B3LYP-D4/C-PCM gives the aqueous cleavage of the Si-Ge bond of Si(GeH3)(OH)2-GeH3 (a cluster model of SiGe) by water (6 further explicit waters, in pure water, associative path) (remark: this method missed its lab check; ωB97M-V's barriers for Ge and SiGe are far above those from measured etch rates) a free-energy increase ΔG at 25 °C between the two states identified by ωB97M-V as setting the barrier of 78.1 kJ mol⁻¹. B3LYP-D4/C-PCM predicts that the scission by aqueous OH⁻ of the Ge–N bond in a GeF3-NH2 cluster modeling the oxidized surface of germanium nitride (extra explicit waters: 3, etchant: 1 M, mechanism: associative) (remark: this method missed its lab check) has a free-energy increase ΔG at 25 °C between the two states identified by ωB97M-V as setting the barrier of 49.6 kJ mol⁻¹. B3LYP-D4/C-PCM predicts that the aqueous cleavage of the B-O bond of B(OH)2-OSi(OH)3 (a cluster model of borosilicate glass) by H3PO4 (6 further explicit waters, etchant at 1 mol/L, associative path) (remark: this method missed its lab check) has a free-energy increase ΔG at 25 °C between the two states identified by ωB97M-V as setting the barrier of 45.1 kJ mol⁻¹. B3LYP-D4/C-PCM predicts that Si–Cl bond scission by OH⁻(aq) in the Si(SiH3)3–Cl cluster representing a halogen-etched Si surface (etchant 1 mol dm⁻³, 1 additional explicit solvent water, direct route with no adduct) (remark: this method missed its lab check; rough, as its top isn't a saddle; with so few waters the barrier may be far off) has a free-energy increase ΔG at 25 °C between the two states identified by ωB97M-V as setting the barrier of 32.8 kJ mol⁻¹. B3LYP-D4/C-PCM gives aqueous Hf-O scission with HF as the etching species (Hf(OH)3-OHf(OH)3 cluster for HfO2) (explicit solvation by 2 further H2O, 1 mol dm⁻³ etchant, mechanism in which the metal first coordinates the new ligand) (remark: this method missed its lab check; the metal has fewer neighbors than in many solids, so may react far more easily than its film; the metal may hold too few waters; ωB97M-V's barriers on metals are below measured ones; forms with a further bridge, which can be much lower, were left out) a free-energy increase ΔG at 25 °C between the two states identified by ωB97M-V as setting the barrier of 44.2 kJ mol⁻¹. B3LYP-D4/C-PCM predicts that the aqueous cleavage of the In-N bond of In(NH2)2(NH3)-NHIn(NH2)2(NH3) (a cluster model of InN) by HCl (3 further explicit waters, etchant at 1 mol/L, its parts already together, a path on which the metal first binds the new group) (remark: this method missed its lab check; the metal has fewer neighbors than in many solids, so may react far more easily than its film; the metal may hold too few waters; ωB97M-V's barriers on metals are below measured ones; forms with a further bridge, which can be much lower, were left out) has a free-energy increase ΔG at 25 °C between the two states identified by ωB97M-V as setting the barrier of 69.6 kJ mol⁻¹. B3LYP-D4/C-PCM predicts that the aqueous cleavage of the Si-Si bond of SiH3-SiH3 (a cluster model of silicon) by HF2⁻ (2 further explicit waters, etchant at 1 mol/L, associative path) (remark: this method missed its lab check) has a free-energy increase ΔG at 25 °C between the two states identified by ωB97M-V as setting the barrier of 116.9 kJ mol⁻¹. B3LYP-D4/C-PCM predicts that the aqueous cleavage of the Sn-O bond of Sn(CH3)2(OH)-OSn(OH)2CH3 (a cluster model of a tin-oxo resist) by OH⁻ (hydrolysis reaction, 3 additional explicit waters, etchant concentration 1 mol/L) (remark: this method missed its lab check; rough, as its top isn't a saddle; the metal has fewer neighbors than in many solids, so may react far more easily than its film; the metal may hold too few waters; ωB97M-V's barriers on metals are below measured ones; forms with a further bridge, which can be much lower, were left out) has a free-energy increase ΔG at 25 °C between the two states identified by ωB97M-V as setting the barrier of 13.6 kJ mol⁻¹. B3LYP-D4/C-PCM gives the wet-etch step in which aqueous H2O2 breaks the Hf-O bond of the HfO2 cluster model Hf(OH)F2-OHf(OH)3 while keeping its own O-O bond (explicit solvation by 3 further H2O, 1 mol dm⁻³ etchant, mechanism in which the metal first coordinates the new ligand) (remark: this method missed its lab check; the metal has fewer neighbors than in many solids, so may react far more easily than its film; the metal may hold too few waters; ωB97M-V's barriers on metals are below measured ones; forms with a further bridge, which can be much lower, were left out) a free-energy increase ΔG at 25 °C between the two states identified by ωB97M-V as setting the barrier of 58.7 kJ mol⁻¹. B3LYP-D4/C-PCM predicts that rupture of the silicon–carbon bond of the low-k organosilicate model compound Si(OH)3-CH3 by the F⁻ anion in an aqueous medium (no added explicit water, 1 mol L⁻¹ etchant, associative reaction path) (remark: this method missed its lab check; B3LYP-D4 and ωB97M-V disagree, so the saddle may be misplaced; with so few waters the barrier may be far off) has a free-energy increase ΔG at 25 °C between the two states identified by ωB97M-V as setting the barrier of 150.8 kJ mol⁻¹. B3LYP-D4/C-PCM predicts that the H3O⁺-assisted cleavage of the Si-Si bond in the silicon model cluster SiH(SiH3)(OH)-SiH3 by HF in water (3 additional explicit water molecules, 1 M preassociated etchant, associative pathway) (remark: this method missed its lab check) has a free-energy increase ΔG at 25 °C between the two states identified by ωB97M-V as setting the barrier of 126.0 kJ mol⁻¹. B3LYP-D4/C-PCM predicts that peroxyacetic acid oxidation of the Si-Si bond in SiF3-Si(SiH3)2GeH3, a cluster model of SiGe, in water (1 M etchant, +3 explicit H2O, multi-step oxidation) (remark: this method missed its lab check) has a free-energy increase ΔG at 25 °C between the two states identified by ωB97M-V as setting the barrier of 30.0 kJ mol⁻¹. B3LYP-D4/C-PCM predicts that aqueous Al-As scission with HF as the etching species (Al(OH)2(H2O)-AsH2 cluster for AlAs) (explicit solvation by 3 further H2O, 1 mol dm⁻³ etchant, mechanism in which the metal first coordinates the new ligand) (remark: this method missed its lab check; the metal has fewer neighbors than in many solids, so may react far more easily than its film; the metal may hold too few waters; ωB97M-V's barriers on metals are below measured ones) has a free-energy increase ΔG at 25 °C between the two states identified by ωB97M-V as setting the barrier of 43.2 kJ mol⁻¹. B3LYP-D4/C-PCM predicts that the cleavage by HF with H3PO4 of the Si–N bond of Si(OSiH3)(NH2)2–NHSiH3, a silicon oxynitride cluster, in aqueous medium (3 additional explicit water molecules, 1 M preassociated etchant, associative pathway) (remark: this method missed its lab check; probably overstates the barrier, as another protonated group would leave first; another of the molecules may react from a side branch more easily; ωB97M-V's Si-N barriers are far below those from measured etch rates) has a free-energy increase ΔG at 25 °C between the two states identified by ωB97M-V as setting the barrier of 78.7 kJ mol⁻¹. B3LYP-D4/C-PCM predicts that the W–N bond-breaking step in wet etching of surface-oxidized tungsten nitride by aqueous H2O2 (WO2(OH)-NHWO2OH cluster, no O–O scission) (explicit solvation by 3 further H2O, 1 mol dm⁻³ etchant, mechanism in which the metal first coordinates the new ligand) (remark: this method missed its lab check; the metal has fewer neighbors than in many solids, so may react far more easily than its film; the metal may hold too few waters; ωB97M-V's barriers on metals are below measured ones; forms with a further bridge, which can be much lower, were left out) has a free-energy increase ΔG at 25 °C between the two states identified by ωB97M-V as setting the barrier of 26.7 kJ mol⁻¹. B3LYP-D4/C-PCM predicts that the Si-Si bond oxidation of Si(OH)3-Si(GeH3)3 (SiGe cluster model) by HO2⁻ in aqueous solution (1 M etchant, +3 explicit H2O, multi-step oxidation) (remark: this method missed its lab check) has a free-energy increase ΔG at 25 °C between the two states identified by ωB97M-V as setting the barrier of 44.9 kJ mol⁻¹. B3LYP-D4/C-PCM predicts that aqueous Si-O scission with H3PO4 as the etching species (Si(OH)2F-OSiH3 cluster for SiO2) (extra explicit waters: 6, etchant: 1 M, mechanism: associative) (remark: this method missed its lab check) has a free-energy increase ΔG at 25 °C between the two states identified by ωB97M-V as setting the barrier of 48.4 kJ mol⁻¹. B3LYP-D4/C-PCM gives Ge–Si bond cleavage in GeH(OH)2-SiH3 (SiGe cluster model) by HF2⁻ and NH4⁺ in aqueous solution (3 additional explicit water molecules, 1 M preassociated etchant, associative pathway) (remark: this method missed its lab check; ωB97M-V's barriers for Ge and SiGe are far above those from measured etch rates) a free-energy increase ΔG at 25 °C between the two states identified by ωB97M-V as setting the barrier of 166.2 kJ mol⁻¹. B3LYP-D4/C-PCM gives the Ge(OH)3-OSiH3 + HF2⁻ reaction (aqueous, Ge-O cleavage, SiGe oxide cluster model) (1 additional explicit water molecule(s), etchant 1 mol/L, associative pathway) (remark: this method missed its lab check; with so few waters the barrier may be far off) a free-energy increase ΔG at 25 °C between the two states identified by ωB97M-V as setting the barrier of 33.0 kJ mol⁻¹. B3LYP-D4/C-PCM predicts that the hydrolysis of the Si-Si bond in Si(SiH3)F2-SiH3 (a cluster model of silicon) in aqueous solution (in water alone, 1 additional explicit solvent water, direct route with no adduct) (remark: this method missed its lab check) has a free-energy increase ΔG at 25 °C between the two states identified by ωB97M-V as setting the barrier of 123.9 kJ mol⁻¹. B3LYP-D4/C-PCM predicts that the aqueous cleavage of the Si-H bond of SiH2(NH2)-H (a cluster model of hydrogen-rich nitride or polysilazane) by F⁻ (extra explicit waters: 3, etchant: 1 M, mechanism: associative) (remark: this method missed its lab check) has a free-energy increase ΔG at 25 °C between the two states identified by ωB97M-V as setting the barrier of 81.6 kJ mol⁻¹. B3LYP-D4/C-PCM gives splitting of Si(CH3)2(OH)–OSi(OH)3 (a cluster mimicking low-k organosilica) at the Si–O bond by HF2⁻ under aqueous conditions (extra explicit waters: 3, etchant: 1 M, mechanism: associative) (remark: this method missed its lab check; a lower path may exist; rough, as its top isn't a saddle) a free-energy increase ΔG at 25 °C between the two states identified by ωB97M-V as setting the barrier of 79.7 kJ mol⁻¹. B3LYP-D4/C-PCM gives the aqueous cleavage of the Ge-Ge bond of Ge(GeH3)(OH)2-GeH3 (a cluster model of germanium) by OH⁻ (2 further explicit waters, etchant at 1 mol/L, associative path) (remark: this method missed its lab check; ωB97M-V's barriers for Ge and SiGe are far above those from measured etch rates) a free-energy increase ΔG at 25 °C between the two states identified by ωB97M-V as setting the barrier of 74.4 kJ mol⁻¹. B3LYP-D4/C-PCM predicts that the cleavage of the Si–Ge bond by aqueous F⁻ in the SiF3-Ge(SiH3)3 cluster model of SiGe (extra explicit waters: 3, etchant: 1 M, mechanism: associative) (remark: this method missed its lab check; rough, as its top isn't a saddle; ωB97M-V's barriers for Ge and SiGe are far above those from measured etch rates) has a free-energy increase ΔG at 25 °C between the two states identified by ωB97M-V as setting the barrier of 36.6 kJ mol⁻¹.